First-principles data

## reaction MoCl4(g) + 2 H2O(g) → Mo(s) + O2(g) + 4 HCl(g)
rev-vdW-DF2 results
remark: this method missed its lab check, putting depositions too far uphill
electronic reaction energy: 5.32 eV
reaction free energy with each gas at 1 bar (200 °C): 3.87 eV
reaction free energy with each gas at 1 bar (300 °C): 3.65 eV
reaction free energy with each gas at 1 bar (400 °C): 3.42 eV

## reaction Ru(Me-amd)2(CO)2(g) + SiH3N(CH3)2(g) → RuSi(s) + 2 CH3NCCH2(g) + CH3NCH2(g) + 2 HCN(g) + 2 CO(g) + 5 H2(g), Me-amd: N,N'-dimethylacetamidinate
optB88-vdW//rev-vdW-DF2 results
remark: this method missed its lab check, putting depositions too far uphill
electronic reaction energy: 9.15 eV
reaction free energy with each gas at 1 bar (200 °C): 1.14 eV
reaction free energy with each gas at 1 bar (300 °C): -0.25 eV
reaction free energy with each gas at 1 bar (400 °C): -1.65 eV

## reaction Rh(CH2CHCH2)3(g) + 3/4 CH3CH2OH(g) → Rh(s) + 3 CH3CHCH2(g) + 3/4 CH2CO(g)
rev-vdW-DF2 results
remark: this method missed its lab check, putting depositions too far uphill
electronic reaction energy: -0.30 eV
reaction free energy with each gas at 1 bar (200 °C): -2.25 eV
reaction free energy with each gas at 1 bar (300 °C): -2.62 eV
reaction free energy with each gas at 1 bar (400 °C): -2.99 eV

## reaction 1/2 [RuF5]2(g) + 5/2 N2H4(g) → Ru(s) + 5/2 NHNH(g) + 5 HF(g)
optB88-vdW//rev-vdW-DF2 results
remark: this method missed its lab check, putting depositions too far uphill
electronic reaction energy: 0.17 eV
reaction free energy with each gas at 1 bar (200 °C): -3.30 eV
reaction free energy with each gas at 1 bar (300 °C): -3.94 eV
reaction free energy with each gas at 1 bar (400 °C): -4.58 eV

## the reaction Pt(CH3)3Cp(g) + 1/2 Si2H6(g) → PtSi(s) + CpH(g) + 3/2 C2H4(g) + 5/2 H2(g)
r2SCAN+rVV10//rev-vdW-DF2 results
remark: this method missed its lab check, putting depositions too far uphill
electronic reaction energy: -1.19 eV
reaction free energy with each gas at 1 bar (200 °C): -3.49 eV
reaction free energy with each gas at 1 bar (300 °C): -3.90 eV
reaction free energy with each gas at 1 bar (400 °C): -4.31 eV

## net ALD reaction NbBr$_{5}$(g) + 13/8 Si$_{2}$H$_{6}$(g) → NbSi$_{2}$(s) + 39/8 H$_{2}$(g) + 5/4 SiBr$_{4}$(g)
RPBE//rev-vdW-DF2 results
remark: this method missed its lab check, putting depositions too far uphill
electronic reaction energy: -1.65 eV
reaction free energy with each gas at 1 bar (200 °C): -3.37 eV
reaction free energy with each gas at 1 bar (300 °C): -3.68 eV
reaction free energy with each gas at 1 bar (400 °C): -4.00 eV

## reaction Ir(MeCp)(chd)(g) + 12 NH3(g) → Ir(s) + 12 HCN(g) + 39/2 H2(g), chd: 1,3-cyclohexadiene
r2SCAN+rVV10//rev-vdW-DF2 results
remark: this method missed its lab check, putting depositions too far uphill
electronic reaction energy: 27.83 eV
reaction free energy with each gas at 1 bar (200 °C): 11.37 eV
reaction free energy with each gas at 1 bar (300 °C): 8.87 eV
reaction free energy with each gas at 1 bar (400 °C): 6.33 eV

## reaction Ti(N(CH3)2)2Cl2(g) + 3/2 [AlI3]2(g) + 7/2 H2(g) → TiAl(s) + 2 AlCl(g) + 2 CH3NCH2(g) + 9 HI(g)
RPBE//rev-vdW-DF2 results
remark: this method missed its lab check, putting depositions too far uphill
electronic reaction energy: 14.46 eV
reaction free energy with each gas at 1 bar (200 °C): 8.77 eV
reaction free energy with each gas at 1 bar (300 °C): 7.75 eV
reaction free energy with each gas at 1 bar (400 °C): 6.73 eV

## reaction 3 Ir(acac)(CO)2(g) + 5 SiH3N(CH3)2(g) → Ir3Si5(s) + 3 CH3C(O)CHCCH2(g) + 2 CH3NCH2(g) + 3 HCN(g) + 9 CO(g) + 35/2 H2(g), acac: acetylacetonate
optB88-vdW//rev-vdW-DF2 results
remark: this method missed its lab check, putting depositions too far uphill
electronic reaction energy: 19.52 eV
reaction free energy with each gas at 1 bar (200 °C): -1.05 eV
reaction free energy with each gas at 1 bar (300 °C): -4.60 eV
reaction free energy with each gas at 1 bar (400 °C): -8.18 eV

## reaction Co(CO)$_{4}$(gas) + 2 SiH$_{3}$N(CH$_{3}$)$_{2}$(gas) ⟶ CoSi$_{2}$(solid) + 2 HN(CH$_{3}$)$_{2}$(gas) + 4 CO(gas) + 2 H$_{2}$(gas)
optB88-vdW//rev-vdW-DF2 results
remark: this method missed its lab check, putting depositions too far uphill
electronic reaction energy: 1.44 eV
reaction free energy with each gas at 1 bar (200 °C): -1.56 eV
reaction free energy with each gas at 1 bar (300 °C): -2.16 eV
reaction free energy with each gas at 1 bar (400 °C): -2.75 eV

## reaction Sc(N(CH3)2)3(g) + 3 Al(CH3)3(g) + 3 H2(g) → Al3Sc(s) + 3 HCN(g) + 12 CH4(g)
optB88-vdW//rev-vdW-DF2 results
remark: this method missed its lab check, putting depositions too far uphill
electronic reaction energy: -2.66 eV
reaction free energy with each gas at 1 bar (200 °C): -6.86 eV
reaction free energy with each gas at 1 bar (300 °C): -7.75 eV
reaction free energy with each gas at 1 bar (400 °C): -8.60 eV

## reaction Ti(CH3)Cl3(g) + 7/2 SiH3N(CH3)2(g) → TiSi2(s) + 7/2 CH3NCH2(g) + 3/2 SiCl2(g) + 13/2 H2(g) + CH4(g)
r2SCAN+rVV10//rev-vdW-DF2 results
remark: this method missed its lab check, putting depositions too far uphill
electronic reaction energy: 6.98 eV
reaction free energy with each gas at 1 bar (200 °C): 1.51 eV
reaction free energy with each gas at 1 bar (300 °C): 0.54 eV
reaction free energy with each gas at 1 bar (400 °C): -0.44 eV

## reaction Ni(iPr-amd)2(g) + 2/3 Si3H8(g) → NiSi2(s) + 2 CH3CH(CH3)NCCH2(g) + 2 CH3CN(g) + C2H2(g) + 20/3 H2(g), iPr-amd: N,N'-diisopropylacetamidinate
r2SCAN+rVV10//rev-vdW-DF2 results
remark: this method missed its lab check, putting depositions too far uphill
electronic reaction energy: 7.97 eV
reaction free energy with each gas at 1 bar (200 °C): -0.25 eV
reaction free energy with each gas at 1 bar (300 °C): -1.67 eV
reaction free energy with each gas at 1 bar (400 °C): -3.10 eV

## reaction 4/3 CoAl(s) + [CoCl2]2(g) → 4/3 AlCl3(s) + 10/3 Co(s)
RPBE//rev-vdW-DF2 results
remark: this method missed its lab check, putting depositions too far uphill
electronic reaction energy: -3.30 eV
reaction free energy with each gas at 1 bar (200 °C): -1.94 eV
reaction free energy with each gas at 1 bar (300 °C): -1.68 eV
reaction free energy with each gas at 1 bar (400 °C): -1.41 eV

## reaction Ru(tmm)(CO)3(g) + 6 AlH3(N(CH3)3)(g) → RuAl6(s) + CH3C(CH2)CH3(g) + 6 N(CH3)3(g) + 3 CO(g) + 8 H2(g), tmm: trimethylenemethane
r2SCAN+rVV10//rev-vdW-DF2 results
remark: this method missed its lab check, putting depositions too far uphill
electronic reaction energy: -0.81 eV
reaction free energy with each gas at 1 bar (200 °C): -7.76 eV
reaction free energy with each gas at 1 bar (300 °C): -9.14 eV
reaction free energy with each gas at 1 bar (400 °C): -10.52 eV

## reaction MoO2Cl2(g) + 3 SiH3CH3(g) → MoSi2(s) + SiCl2(g) + 2 CO(g) + 15/2 H2(g) + CH3(g)
RPBE//rev-vdW-DF2 results
remark: this method missed its lab check, putting depositions too far uphill
electronic reaction energy: 6.10 eV
reaction free energy with each gas at 1 bar (200 °C): 0.91 eV
reaction free energy with each gas at 1 bar (300 °C): 0.02 eV
reaction free energy with each gas at 1 bar (400 °C): -0.89 eV

## the reaction 3 Mo(CO)6(g) + 2 Si2Cl6(g) → Mo3Si(s) + 3 SiCl4(g) + 18 CO(g)
optB88-vdW//rev-vdW-DF2 results
remark: this method missed its lab check, putting depositions too far uphill
electronic reaction energy: 14.05 eV
reaction free energy with each gas at 1 bar (200 °C): 2.26 eV
reaction free energy with each gas at 1 bar (300 °C): 0.03 eV
reaction free energy with each gas at 1 bar (400 °C): -2.17 eV

## reaction 2 Ru(Me-amd)2(CO)2(g) + 9 SiH2Cl2(g) → Ru2Si3(s) + 6 SiHCl3(g) + 4 CH3NCCH2(g) + 4 HCN(g) + 4 CO(g) + 12 H2(g), Me-amd: N,N'-dimethylacetamidinate
optB88-vdW//rev-vdW-DF2 results
remark: this method missed its lab check, putting depositions too far uphill
electronic reaction energy: 14.38 eV
reaction free energy with each gas at 1 bar (200 °C): -0.12 eV
reaction free energy with each gas at 1 bar (300 °C): -2.63 eV
reaction free energy with each gas at 1 bar (400 °C): -5.17 eV

## reaction TaBr5(g) + 9 SiH3Cl(g) → TaSi2(s) + 5/2 SiBr2(g) + 9/2 SiCl2(g) + 27/2 H2(g)
r2SCAN+rVV10//rev-vdW-DF2 results
remark: this method missed its lab check, putting depositions too far uphill
electronic reaction energy: 9.98 eV
reaction free energy with each gas at 1 bar (200 °C): 3.01 eV
reaction free energy with each gas at 1 bar (300 °C): 1.73 eV
reaction free energy with each gas at 1 bar (400 °C): 0.42 eV

## reaction 3 Rh(CH2CHCH2)3(g) + 4 SiH3CH3(g) → Rh3Si4(s) + 31/3 CH3CHCH2(g) + 7/2 H2(g)
rev-vdW-DF2 results
remark: this method missed its lab check, putting depositions too far uphill
electronic reaction energy: -8.67 eV
reaction free energy with each gas at 1 bar (200 °C): -13.67 eV
reaction free energy with each gas at 1 bar (300 °C): -14.72 eV
reaction free energy with each gas at 1 bar (400 °C): -15.77 eV